DFT results

[r2SCAN meta-GGA] hcp La (P63/mmc): average DOS within approximately ±0.2 eV of the Fermi level = 1.455 states/eV per atom, average band velocity magnitude at E_F = 4.530 10⁵ m/s
[DFT (PBEsol)] HfCoNiSi2 (I-4m2), -1.5% biaxial strain in the (100) plane: average DOS within approximately ±0.2 eV of the Fermi level = 0.694 states/eV per atom, spin polarization near the Fermi level = 2.80 %, maximum local spin moment = 0.276 Bohr magnetons, strain-induced change in total energy = 6.122 meV atom⁻¹, average in-plane stress (σ_xx + σ_yy)/2 (tensile > 0) = -5.064 GPa
[DFT (PBE)] Cd3PSb (Cmme), on the lattice of Cd3PAs: average DOS within approximately ±0.2 eV of the Fermi level = 0.222 states/eV per atom
[DFT (PBE)] alpha-Ti (P63/mmc): average DOS within approximately ±0.2 eV of the Fermi level = 1.047 states/eV per atom, average band velocity magnitude at E_F = 2.784 10⁵ m/s, G_VRH = 36.68 GPa, isotropic Young's modulus in the Voigt–Reuss–Hill (VRH) scheme = 99.50 GPa, elastic constant C11 = 159.5 GPa, elastic constant C12 = 106.8 GPa; vs measured: shear modulus 43.8 GPa (293 K), Young's modulus 110 GPa (hcp), C11 162 GPa (hexagonal, single crystal, 298 K), C12 92 GPa (hcp, single crystal, 298 K)